DFT results

In2ClBr, sheet
functional: r²SCAN
remark: doubtful
CBM depth below vacuum: 2.46 eV